## Zr3TeSe2 in P-6m2
r²SCAN results
D_calc: 7.22 g/cm^3
energy above the lowest-energy combination of other phases: 22 meV atom⁻¹
cohesive energy E_c: 5.43 eV atom⁻¹
electronic density of states at the Fermi level N(E_F): 0.10 per eV per atom